First-principles data

When La8Sb2SeS5 (Fmmm) is calculated with r²SCAN, the density of states within about 0.4 eV of the Fermi level is 0.521 states/eV per atom and the energy of mixing from La4SbSe3 and La4SbS3 in the Pmmm structure is 9.213 meV/atom. We ran r²SCAN on ZrTiSi4 (P-1) and found that its energy of formation is -0.6 eV/atom. We ran HISS on a neutral vacancy on the tin sublattice in Sr3Au2Sn2 (C2/m) (28-atom host supercell) and found that its density of states within about 0.4 eV of the Fermi level is 0.388 states/eV per atom. We ran HSE on Mg2Zn6Se3STe4 (Fmm2) and found that its energy of formation is -0.8 eV/atom. We ran r2SCAN-L on a neutral gallium-on-silver antisite defect in SrAg2GaSn (I4mm) (25-atom host supercell) and found that its density of states within about 0.4 eV of the Fermi level is 0.390 states/eV per atom. We ran HSE03 on zirconium-site bismuth in Zr4Nb2C3N3 (C2/m) (1 out of 12) and found that its density of states within about 0.4 eV of the Fermi level is 0.237 states/eV per atom. We ran r2SCAN+SOC on the (010) Ca2GaAl2 surface (C2/m) (6.7 Å slab) (remark: doubtful: it includes the strain energy of another functional's geometry) and found that its surface energy is 0.9 J/m2. We ran r2SCAN+D3(BJ) on W2SeTe3 (Pm) and found that its volume is 25 Å³/atom. When the (11-20) surface of YAgSe2 (P-3m1) (4.0 Å film) is calculated with HISS, the ionization energy is 6.3 eV. We ran PET-OMat-S (machine-learned potential) on NbPtPd4 (Cmmm) and found that its bulk modulus is 180 GPa. We ran mBJ on Ag substituting for Mg in post-perovskite MgGeO3 (Cmcm) (1 in 6) and found that its net spin moment of the cell is 1 μB and its largest spin moment on one atom is 0.506 μB. We ran HSE on Fe4Rh5Zn (P4/mmm) (remark: doubtful: it includes the strain energy of another functional's geometry) and found that its energy of formation is -0.6 eV/atom. We ran HSE06@PBE on YSi2TaO8 (I-4m2) and found that its theoretical band gap is 5.5 eV. We ran r²SCAN on sulfur-site bromine (site 3 of 7) in TaMo3S7Se (P3m1) (1 out of 28) and found that its density of states within about 0.4 eV of the Fermi level is 0.119 states/eV per atom. We ran r²SCAN on the (0001) surface of Cu3In (P63/mmc) (6.4 Å film) and found that its mean distance to the nearest neighbour is 2.610 Å, its distance between the film's outermost nuclei is 4.791 Å and its shortest distance between two atoms is 2.574 Å. When a neutral vacancy on the tellurium sublattice (site 4 of 4) in Hf2NbSe2Te4 (P3m1) (relative to the pure elements, supercell of 36 atoms) is calculated with mBEEF (remark: doubtful: it includes the strain energy of another functional's geometry), the defect formation energy is 2.8 eV. When the (11-20) RhPd surface (P3m1) (6.8 Å slab) is calculated with HSE, the theoretical band gap is 0.0 eV. We ran HSE on the (10-10) Y2RuIn3 surface (P63/mmc) (5.0 Å slab) and found that its work function is 3.4 eV. We ran optB88-vdW on the (10-10) Sc3Rh2PdGa3 surface (P-62m) (12.4 Å slab) and found that its work function is 4.0 eV. We ran HSE on a neutral vacancy on the hydrogen sublattice (site 2 of 2) in clinohedrite (CaH2ZnSiO5) (40-atom host supercell) and found that its mean outward shift of the defect site's first shell of neighbours is 0.539 Å and its largest shift of a host atom is 0.592 Å. We ran SevenNet-0 (machine-learned potential) on the (110) surface of CaAuZn3 (Cmcm) (15.3 Å film) and found that its surface energy is 0.6 J/m2. When La10Sn4O3 (I4/mmm) is calculated with r2SCAN+SOC, the density of states within about 0.4 eV of the Fermi level is 0.843 states/eV per atom. We ran r²SCAN on the (11-20) SrMg5P4 surface (P-3m1) (4.2 Å slab) and found that its electron affinity is 2.7 eV. We ran r²SCAN on the (100) SrPtGe3 surface (I4mm) (6.7 Å slab) and found that its surface energy is 0.8 J/m2.